DFT results

1. HfZrO4 [Pc], C on O's site next to interstitial H, on the O site with 2 Hf + 1 Zr neighbours at a mean 2.11 Å, net spin 1 μB at charge 0 and 0 μB at charge -1, in a metastable form at charge -1: r²SCAN (remark: one charge is never the lowest (negative U)) total mass-weighted distortion ΔQ (0/-1) 2.61 amu^½ Å, peak atomic displacement for the 0/-1 charge-state pair 0.37 Å
2. wurtzite AlN [P63mc], C on Al's site, net spin 0 μB at charge -1 and 1 μB at charge -2, in a metastable form at charge -1: HSE06 (remark: it has rearranged away from the named sites; one charge is never the lowest (negative U)) total mass-weighted distortion ΔQ (-1/-2) 4.80 amu^½ Å, peak atomic displacement for the -1/-2 charge-state pair 0.93 Å
3. 4H-SiC, magnesium–phosphorus complex (Mg_Si–P_C), on the quasi-cubic site of C and the quasi-cubic site of Si, net spin 2 μB at charge +1 and 1 μB at charge 0: HISS (remark: the spin is unsure) total mass-weighted distortion ΔQ (+1/0) 0.99 amu^½ Å, peak atomic displacement for the +1/0 charge-state pair 0.08 Å
4. diamond cubic Si [Fd-3m], Ge on Si's site next to N on Si's site, net spin 1 μB at charge 0 and 0 μB at charge -1: r²SCAN total mass-weighted distortion ΔQ (0/-1) 2.67 amu^½ Å, peak atomic displacement for the 0/-1 charge-state pair 0.26 Å